Calculated properties

According to DFT (r2SCAN), orthorhombic In2ScN3 in Immm, No. 71 has a reciprocal of the direction-averaged inverse hole effective mass of 0.453 m_e and a mixing energy relative to ScN and InN in the Fm-3m structure of 40.96 meV per atom. According to DFT (PBEsol), cubic TiHfSrBaO6 in F-43m, No. 216 (remark: doubtful) has a reciprocal of the direction-averaged inverse hole effective mass of 1.188 m_e. At the PBE+D3(BJ) level, a freestanding sheet of monoclinic As2Se3 in P21/c, No. 14 (number of layers: 1) shows a reciprocal of the direction-averaged inverse hole effective mass of 0.422 m_e. According to DFT (LDA), rhombohedral Bi2Te3 has a reciprocal of the direction-averaged inverse hole effective mass of 0.143 m_e. Experimentally, it has a hole mass of 0.21 m_e (300 K). At the DFT (LDA) level, orthorhombic Ga2Al2MgCdO8 in Imm2, No. 44 (remark: doubtful) shows a reciprocal of the direction-averaged inverse hole effective mass of 1.144 m_e. According to revPBE, Y2ScAlN4 in P2/m has a reciprocal of the direction-averaged inverse hole effective mass of 0.367 m_e. According to DFT (PBEsol), monoclinic Al5GaAs2P4 in Pm, No. 6 has a reciprocal of the direction-averaged inverse hole effective mass of 0.275 m_e. According to r2SCAN+D3(BJ)-ATM, trigonal Sc2YF9 in P-3m1, No. 164 (remark: doubtful) has a reciprocal of the direction-averaged inverse hole effective mass of 3.897 m_e. According to DFT (PBE), Pb3S2Se in C2/m (remark: doubtful) has a reciprocal of the direction-averaged inverse hole effective mass of 0.144 m_e. At the revPBE level, triclinic Au2AgRb3C6N6 in P-1, No. 2 shows a reciprocal of the direction-averaged inverse hole effective mass of 2.886 m_e and a mixing energy relative to RbAuC2N2 and RbAgC2N2 in the R-3 structure of -0.553 meV per atom. According to DFT (PBE), Al2Ga4P3As3 in Cm has a reciprocal of the direction-averaged inverse hole effective mass of 0.212 m_e, a Voigt–Reuss–Hill shear modulus of 43.89 GPa, an E_Hill of 109.0 GPa, a highest zone-center phonon frequency of the computed cell of 402.9 1/cm, a mixing energy relative to Ga2PAs and Al2PAs in the P3m1 structure of 2.715 meV per atom and a VRH Poisson's ratio of 0.242. At the DFT (PBE) level, triclinic GeCSi4 in P-1, No. 2 (remark: doubtful) shows a reciprocal of the direction-averaged inverse hole effective mass of 0.286 m_e. According to rSCAN, cubic Al4SbAs3 in P-43m, No. 215 has a reciprocal of the direction-averaged inverse hole effective mass of 0.233 m_e, a highest zone-center phonon frequency of the computed cell of 394.3 1/cm and a mixing energy relative to AlAs and AlSb in the F-43m structure of 32.55 meV per atom. According to PBE+D3(BJ), a freestanding sheet of monoclinic Mo3WS8 in Cm, No. 8 (number of layers: 1) has a reciprocal of the direction-averaged inverse hole effective mass of 0.535 m_e. At the DFT (PBEsol) level, Cd9ZnHg2S12 in Cm shows a reciprocal of the direction-averaged inverse hole effective mass of 0.271 m_e and a mixing energy relative to Cd3ZnS4 and Cd3HgS4 in the Cm structure of -2.631 meV per atom. At the optB88-vdW level, a freestanding sheet of rhombohedral InSe in R3m, No. 160 (number of layers: 1) shows a reciprocal of the direction-averaged inverse hole effective mass of 3.891 m_e. According to DFT (PBE), Ta3SbN4O4 in Cm has a reciprocal of the direction-averaged inverse hole effective mass of 1.141 m_e. At the DFT (PBEsol) level, Mg4Sn2SiGeN8 in P1 (remark: doubtful) shows a reciprocal of the direction-averaged inverse hole effective mass of 0.618 m_e. At the PBE+D3(BJ) level, Li2TeO4 in Cmcm (remark: doubtful) shows a reciprocal of the direction-averaged inverse hole effective mass of 2.263 m_e. According to RPBE, trigonal Sn4Ge8Se3STe8 in P3m1, No. 156 has a reciprocal of the direction-averaged inverse hole effective mass of 0.135 m_e. At the PBEsol+D3(BJ) level, a sheet of 1T-SnSe2 in P-3m1 (1 layer) shows a reciprocal of the direction-averaged inverse hole effective mass of 0.352 m_e. At the DFT (LDA) level, a freestanding sheet of 2H-CdI2 in P-3m1, No. 164 (number of layers: 1) shows a reciprocal of the direction-averaged inverse hole effective mass of 0.685 m_e. At the DFT (PBEsol) level, hexagonal LiNa3S4 in P-6m2, No. 187 shows a reciprocal of the direction-averaged inverse hole effective mass of 0.791 m_e. At the DFT (PBE) level, rhombohedral InScN2 in R-3m, No. 166 shows a reciprocal of the direction-averaged inverse hole effective mass of 0.422 m_e, a Voigt–Reuss–Hill shear modulus of 110.9 GPa, an E_Hill of 275.8 GPa, a single-crystal elastic constant C11 of 354.2 GPa and a single-crystal elastic constant C12 of 102.4 GPa. At the DFT (PBEsol) level, monoclinic Cu3KS2 in C2/m, No. 12 (remark: doubtful) shows a reciprocal of the direction-averaged inverse hole effective mass of 0.763 m_e. According to PBE+D3(BJ), a sheet of GaSe in P-6m2 (2 layers) has a reciprocal of the direction-averaged inverse hole effective mass of 2.030 m_e. At the DFT (LDA) level, a sheet of Sn3SSe5 in Cm (4 layers) shows a reciprocal of the direction-averaged inverse hole effective mass of 0.368 m_e. According to DFT (r2SCAN), rhombohedral Na4O12I3Br in R3, No. 146 (remark: doubtful) has a reciprocal of the direction-averaged inverse hole effective mass of 2.662 m_e. At the DFT (r2SCAN) level, monoclinic SnCs4GeICl11 in Cm, No. 8 shows a reciprocal of the direction-averaged inverse hole effective mass of 1.376 m_e and a mixing energy relative to Cs4SnGeCl12 and Cs4SnGeI12 in the R-3m structure of 9.229 meV per atom. According to DFT (r2SCAN), monoclinic Ba2GeSe2S2 in P21/m, No. 11 (remark: doubtful) has a reciprocal of the direction-averaged inverse hole effective mass of 0.474 m_e. At the r2SCAN+rVV10 level, tetragonal LuOBiS2 in P4/nmm, No. 129 shows a reciprocal of the direction-averaged inverse hole effective mass of 0.165 m_e. According to r2SCAN+D3(BJ), a sheet of HfSSe in C2/m (1 layer) has a reciprocal of the direction-averaged inverse hole effective mass of 0.208 m_e.